{"compound": "Ca2Ag5F12", "space_group": "P-1", "method": "DFT-r2SCAN", "elastic constant (C11) [GPa]": 105, "elastic constant (C12) [GPa]": 42.4, "elastic constant (C13) [GPa]": 39.8, "elastic constant (C22) [GPa]": 68.6, "elastic constant (C23) [GPa]": 30.5, "elastic constant (C33) [GPa]": 48.9}